* O13Ta2Ti4 (C2/c, monoclinic): HSE06, on the structure from r2SCANh, of the electrons alone, at long wavelengths HSE06 refractive index 2.339, HSE06 birefringence 0.109
* tetragonal germanium dioxide: HSE06, on the structure from B3LYP, of the electrons alone, at long wavelengths HSE06 refractive index 1.980, HSE06 birefringence 0.085 [observed: refractive index = 2.05 (tetragonal, rutile); GeO2 (hexagonal, P3121): size of the birefringence = 0.04]
* triclinic perovskite bismuth nickelate: HSE06, on the structure from r2SCAN+U, of the electrons alone, at long wavelengths HSE06 refractive index 2.586, HSE06 birefringence 0.175
* CaCrO7P2 (Cc, monoclinic): HSE06, on the structure from r2SCAN+U, of the electrons alone, at long wavelengths HSE06 refractive index 1.665, HSE06 birefringence 0.021
* rutile (titanium dioxide): HSE06, on the structure from r2SCANh, of the electrons alone, at long wavelengths HSE06 refractive index 2.456, HSE06 birefringence 0.206 [observed: refractive index = 2.616 (rutile, at 589 nm, lower of two principal indices), size of the birefringence = 0.287 (rutile, at 589 nm)]
* scheelite-type sodium perrhenate: HSE06, on the structure from r2SCANh, of the electrons alone, at long wavelengths HSE06 refractive index 1.683, HSE06 birefringence 0.061
* copper chromium disulfide (R3m, rhombohedral): HSE06, on the structure from r2SCAN+rVV10, of the electrons alone, at long wavelengths HSE06 refractive index 3.039, HSE06 birefringence 0.039
* vanadium dioxyfluoride (Cmm2, orthorhombic): HSE06, on the structure from r2SCAN+U, of the electrons alone, at long wavelengths HSE06 refractive index 1.935, HSE06 birefringence 0.735